crystal; symmetry; theory; result
LuRh3Pb2; P-3m1, no. 164; r²SCAN; mean atomic volume 18.4 Å^3/atom
RbNa2Au2; I4/mmm, no. 139; r²SCAN; mean atomic volume 29.3 Å^3/atom
Y2Co3In; P6_3/mmc, no. 194; r²SCAN; "largest atomic magnetic moment 1.81 μ_B; J_s 0.42 T; unsigned degree of spin polarisation at E_F 53 %; magnetic energy difference ΔE = E_other − E_FM (lowest-energy other order) 10 meV per magnetic atom"
MnRhSn; P4/nmm, no. 129; r²SCAN; "calculated density 8.41 g/cm³; energy relative to competing phases 48 meV per atom; cohesive energy (E_coh) 4.35 eV per atom; DOS at the Fermi level 0.34 per eV per atom"